isolated Ru atom on free-standing monolayer octahedral (1T) PtSe<sub>2</sub> with one Pt site vacant was studied in rev-vdW-DF2 on r²SCAN+rVV10 geometries (remark: the same calculation in r2SCAN+rVV10 missed its lab check), where its transition-state energy relative to the isolated atom, for passage through the sheet equals -3.00 eV and its relative energy of the pass-through transition state (zero: adatom on pristine sheet) equals 0.52 eV.
Rh(CH2CHCHCH2) adsorbed on Rh(211) was studied in rev-vdW-DF2 (remark: this method missed its lab check), where its formation energy with Rh(s), CH<sub>4</sub>(g) and H<sub>2</sub>(g) as reference states equals 2.38 eV.
A Si atom (bonded to 4 O at 1.59 to 1.63 Å; 3.3 Å from the defect's centre; 1.4 Å into the amorphous SiO2 from the interface) at Ti on Hf's site (charge -1; spin moment 1 μB; at the interface) in a stack of a-HfO<sub>2</sub>/a-SiO<sub>2</sub> stack was studied in HSE06 ΔSCF (remark: atoms' shifts narrowly missed their lab check; one small model of the interface; the mean of any spin-split line; includes a wider rearrangement of the stack; the frozen core made Si's shifts 12% too large in test molecules), where its Si 2p binding energy shift relative to the average inside the defect-free amorphous SiO<sub>2</sub> equals -0.44 eV.
Within optB88-vdW//r²SCAN+rVV10, an inhibitor layer of benzoic acid (bound by PhCOOH + NH2* → C7H5O2* + NH3) on amorphous Si<sub>3</sub>N<sub>4</sub> surface with 4.3 NH<sub>2</sub> nm⁻² and 4.3 NH nm⁻² (surface cell area 1.16 nm²) (remark: r2SCAN+rVV10 missed its lab check on layers' densities and losses; one patch of a glass that a learned potential made; the slab has a lower form) is found to have a saturation packing density, limited by available sites or by a loss of over 0.6 eV in energy gain relative to the first molecule of 4.3 molecules per nm².
A C atom (in C5H8InO3; bonded to H and 2 C) of the adsorbed product of the step O-In(acac)2* + H2O → O-In(OH)(acac)* + Hacac (earlier: In(acac)3 binds at O-H and loses acac as Hacac) on OH-terminated amorphous InGaZnO<sub>4</sub> (6.9 OH nm⁻²) (surface coverage 0.86 nm⁻²) was studied in HSE06 ΔSCF on r²SCAN+rVV10 geometries (remark: its lab check passed, but had no case like this; one small patch, and a learned potential made the glass; the surface is metastable, as it has a lower form; the product may have lower forms), where its C 1s XPS peak position on a binding-energy scale zeroed at the adsorbate-free surface's vacuum level and calibrated with one measured line equals 288.91 eV.
Within DFT-r2SCAN, off-center F on Ti's site in TiSi2 [Fddd] (with a the shortest axis and c the longest) is found to have a defect relaxation volume (192-site supercell) of 5.4 Å³, a distance from the point-defect atom to the closest silicon atom of 1.75 angstrom, an off-centre displacement of the F defect atom from its site of 1.38 angstrom and a Bader charge on the F point-defect atom of -0.93 e.
Within binary-encounter-Bethe (BEB) theory on Hartree-Fock orbitals with an ωB97M-V threshold, gaseous SiH2FCl (name: chlorofluorosilane) (remark: not checked against measurements) is found to have an electron-impact TICS at 100 eV of 6.98 Å², an electron-impact TICS at 200 eV of 5.64 Å², an electron-impact TICS at 500 eV of 3.37 Å² and an electron-impact TICS at 1000 eV of 2.05 Å².
gaseous RuI2(CO) (name: carbonyldiiodoruthenium) was studied in binary-encounter-Bethe (BEB) theory on Hartree-Fock orbitals with an ωB97M-V threshold (remark: not checked against measurements; Hartree-Fock's electronic state may differ from DFT's), where its maximum of the total ionization cross section σ<sub>ion</sub>(E) for electron collisions equals 16.7 Å² and its electron energy at which the ionization cross section peaks equals 64 eV.
The initial uptake of dicarbonyl(methylcyclopentadienyl)(nitrosyl)molybdenum after the inhibitor acetylacetone (enol) (100 Pa; a full layer wherever it stays) on bare Mo(110) surface relative to amorphous SiO<sub>2</sub> with 4.1 OH nm⁻² (precursor partial pressure 10 Pa) was studied in transition-state theory on optB88-vdW//r²SCAN+rVV10 (no better than guessing on published processes) (remark: r2SCAN+rVV10 missed its lab check on sticking probabilities; first steps on ideal surfaces, not a film's selectivity; one patch of a glass that a learned potential made; the slab has a lower form; this approach missed its lab check on selectivity; uptake on Mo(110) is rough), where its base-10 logarithm of the uptake rate on Mo(110) relative to SiO<sub>2</sub> at 250 °C equals -14.4 and its base-10 logarithm of the uptake rate on Mo(110) relative to SiO<sub>2</sub> at 350 °C equals -12.6.
A Cr substitutional on Si in low quartz (SiO<sub>2</sub>) (charge 0, spin 1, about C2 symmetry, nucleus: O with 1 Si at 1.62 Å and 1 Cr at 1.74 Å, 1.74 Å from the atom with the most spin, mean of 2 alike, the lower in isotropic coupling's size of 2 such) was studied in DD-PBE0 on HSE06 geometries, where its ¹⁷O A<sub>iso</sub> equals 1.84 MHz, its anisotropic ¹⁷O hyperfine coupling constant b (A∥ = a + 2b) equals 3.47 MHz, its ¹⁷O quadrupolar coupling constant C<sub>Q</sub> equals -4.66 MHz and its net unpaired spin inside the atomic Voronoi polyhedron equals 0.036 electrons.
Within DFT-HSE06, Sn on a lattice site paired with the C interstitial in c-Si (most stable geometry for each charge state) is found to have an Ω<sub>rel</sub> for q = -1 with E<sub>F</sub> at the valence-band maximum of 18.0 Å³, a relaxation volume for q = -1, E<sub>F</sub> at the CBM of 20.8 Å³, a min. slope of formation energy vs. (001) biaxial tensile strain across orientational variants of the defect, q = -1, E<sub>F</sub> = VBM of -234 meV/%, a maximum dE_f/dε over defect orientations for biaxial tensile strain in the (001) plane, q = -1, E<sub>F</sub> at the VBM of 53 meV/%, a lowest slope of formation energy vs. tensile strain among defect orientations, uniaxial stress along [110], charge -1, Fermi level at the valence band maximum of -122 meV/% and an upper limit over orientations of the formation energy vs. tensile strain slope, uniaxial stress along [110], charge -1, Fermi energy at the valence band edge of 68 meV/%.
a single gas-phase pair of neutral H and Rb atoms (head-on approach along the lowest potential curve found, at the stated c.m. energy) was studied in scalar-relativistic CCSD(T) (remark: not checked against measurements), where its minimum approach distance at an energy of 1 eV equals 1.519 angstrom, its minimum approach distance at an energy of 3 eV equals 1.352 angstrom, its minimum approach distance at an energy of 10 eV equals 1.052 angstrom, its minimum approach distance at an energy of 100 eV equals 0.506 angstrom, its minimum approach distance at an energy of 300 eV equals 0.3131 angstrom and its minimum approach distance at an energy of 1000 eV equals 0.175 angstrom.
the product adduct in the gas-phase ligand-exchange reaction of TiCl<sub>4</sub> with AlI<sub>3</sub> to give TiCl<sub>3</sub>I and AlClI<sub>2</sub> (spin singlet) was studied in PW6B95-D3(BJ)//ωB97X-D3(BJ) (remark: not checked against measurements), where its enthalpy at 298 K with respect to the infinitely separated reactants equals -62.1 kJ mol⁻¹.
Within r²SCAN+rVV10 on rescaled r²SCAN geometries, H trapped at a vacancy in Os [P63/mmc] (remark: not checked against measurements) is found to have a log10 of the vacancy concentration per host atom required to trap 50% of the H at 100 °C of -13.2, a log10 of the vacancy concentration per host atom required to trap 50% of the H at 400 °C of -7.5 and a log10 of the vacancy concentration per host atom required to trap 50% of the H at 800 °C of -4.8.
HfO<sub>2</sub>:Ti (6.25 cat%) in the monoclinic P21/c phase (zero external stress, random alloy modelled by one Hf<sub>30</sub>Ti<sub>2</sub>O<sub>64</sub> SQS) was studied in DFT-HSE06 (remark: not checked against measurements), where its shortest cell edge in the pseudocubic setting equals 5.109 angstrom, its intermediate pseudocubic lattice parameter equals 5.154 angstrom and its longest pseudocubic lattice parameter equals 5.293 angstrom.
the reactant complex of the gas-phase reaction Hf(CH3)2Cp2 + Si(O)(OSiH3)2 → Hf(OSi(OSiH3)2(cyclo[CHCHCHCHCH]))(CH3)2Cp (singlet; second reactant: a molecular model of a silanone, which is an Si=O; surface modeled: silica) was studied in PBE0-D3(BJ)//ωB97X-D3(BJ) (remark: not checked against measurements), where its enthalpy at 298 K with respect to the infinitely separated reactants equals -49.6 kJ mol⁻¹.
Within PBE0-D3(BJ), gaseous SeMe(hmds) (hmds: bis(trimethylsilyl)amido) is found to have a molecular dipole of 0.88 D, a HOMO level of -6.17 eV, a calculated energy difference between the LUMO and the HOMO of 5.87 eV, a ZPE of 699.6 kJ mol⁻¹, a S°_298 of 585 J/(mol K) and an ω of the strongest IR band (harmonic) of 988 1/cm.
wurtzite AlN with B on 4.17% of the cation sites ((0001) film at 0% biaxial strain, one quasi-random Al46B2N48 cell) was studied in r²SCAN+rVV10 (remark: not checked against measurements), where its static dielectric constant perpendicular to c at fixed strain equals 7.99 and its static dielectric constant along c at fixed strain equals 9.32.
C on O's site next to interstitial H in HfZrO4 [Pc] (polar orthorhombic phase, Hf and Zr in alternate (001) planes, charge 0, spin 1/2, on the O site with 2 Hf and 1 Zr at a mean 2.11 Å, about C1 symmetry, nucleus: Zr with 6 O at 2.05 to 2.29 Å and 1 C at 2.30 Å, 2.3 Å from the atom with the most spin) was studied in DD-PBE0 on HSE06 geometries (remark: this charge is never the stable one; the isotropic part is numerically unsure by about 3 MHz; the isotropic part lacks core polarization), where its isotropic ⁹¹Zr HFCC equals -60.1 MHz.
the aqueous Ge(SiH<sub>3</sub>)<sub>2</sub>(OH)-SiH<sub>3</sub> + F⁻ reaction (Ge–Si cleavage, SiGe cluster model) (extra explicit waters: 3, etchant: 1 M, mechanism: associative) was studied in ωB97M-V/C-PCM//B3LYP-D4 (remark: this method missed its lab check; ωB97M-V's barriers for Ge and SiGe are far above those from measured etch rates), where its Gibbs free energy barrier at 25 °C (largest rise from the reactants or any preceding minimum) equals 136.0 kJ mol⁻¹ and its log₁₀(k<sub>TST</sub>/s⁻¹) per bond (25 °C, [etchant] = 1 M) equals -11.0.
the neutral aqueous hydrolysis of SiHF<sub>2</sub>-H at the Si–H bond (extra explicit H2O: 3, medium: pure water, mechanism: associative) was studied in r²SCAN-D4/SMD//B3LYP-D4 (remark: this method missed its lab check; the change with temperature is unreliable), where its log10 of the Eyring rate constant per bond (s⁻¹) in pure water at 80 °C equals 5.0 and its log10 of the Eyring rate constant per bond (s⁻¹) in pure water at 160 °C equals 5.1.
An In atom (neighbours O at 2.10, 2.11, 2.17, 2.19 and 2.20 Å; nearest metal Zn at 2.90 Å; 5.07 Å from the defect) at an O vacancy (charge +1; the missing O was bonded to 1 In and 3 Zn; nearest metals Zn at 1.9 Å, Zn at 2.5 Å, In at 2.5 Å, Zn at 2.7 Å and Zn at 3.0 Å) in amorphous indium zinc oxide with an atomic In:Zn ratio of 1:2 was studied in HSE06 on r²SCAN geometries (remark: not checked against measurements; a learned potential made the glass; this method's Ga and In couplings were 30 to 70% too small in two measured radicals; the isotropic part lacks core polarization; this form is never the stable one in HSE06), where its ¹¹⁵In hyperfine tensor average (A<sub>xx</sub> + A<sub>yy</sub> + A<sub>zz</sub>)/3 equals 35.7 MHz, its principal ¹¹⁵In hyperfine coupling constant of least magnitude equals 34.0 MHz, its principal ¹¹⁵In hyperfine coupling constant of intermediate magnitude equals 34.1 MHz and its principal ¹¹⁵In hyperfine coupling constant of greatest magnitude equals 39.1 MHz.
Within r²SCAN with HSE06 band edges, the Fe interstitial in monoclinic ZrO<sub>2</sub> (remark: a lower state may be missing; a further charge may be stable) is found to have a highest stable defect charge state of 4 e.
The Cu interstitial in 2H-MoS<sub>2</sub> [#194] was studied in DFT-HSE06 (remark: a lower state may be missing; this method missed its lab check on levels), where its ZPL energy for hole capture by the 0 charge state equals 1.25 eV, its relaxation energy for hole capture in charge state 0 equals 0.05 eV, its photoluminescence peak energy for radiative recombination of a valence-band hole with the defect in charge state 0 equals 1.20 eV and its PL band width W(300 K) for hole capture by the 0 state equals 0.12 eV.